With r²SCAN+D3(BJ)-ATM, we obtain for LiZn2AlO4 (I-42m) a theoretical smallest direct gap of 3.100 eV.
Calculations on F (Cmce) (at 3 GPa) with TASK yield a theoretical smallest direct gap of 4.362 eV.
Calculations on ZnGa2SiN4 (I-42m) (lattice parameters set to ZnGa2GeN4 values) with HSE06 hybrid DFT yield a theoretical smallest direct gap of 3.583 eV.
With r²SCAN0, we obtain for Al3GaSi2O10 (Pnn2) a theoretical smallest direct gap of 7.580 eV.